Simulation summary

Q: What does r2SCAN+rVV10 give for BaCuAs [P6$_{3}$/mmc, no. 194] (remark: may be too low, without LO-TO splitting)?
A: The upper limit of the phonon spectrum is 200 1/cm.